Within HSE06, carbon substituted for silicon near the interface of SiO2 with the (11-20) face of 4H-SiC (4-coordinated site (all O) in amorphous SiO2, 2.1 Å away from interface 2) (remark: one site in one model; its rebonding leaves an atom further out short of a bond; involves a charge that breaks a bond of the interface's own; its depth differs with its charge) is found to have a net magnetic moment (spin only) in charge state -2 of 0.00 Bohr magnetons, a nearest-neighbour distance of the C atom (C–O), q = -2 of 1.207 Å and a q_IAO(C), charge state -2 of 0.77 e.